Crystal; Symmetry; System; Method; Vacuum work function [eV]
tetragonal La1 Pd1 Ru1 Si2 (100); I-4m2; d_slab = 8.2 Å; DFT (PBEsol); 4.05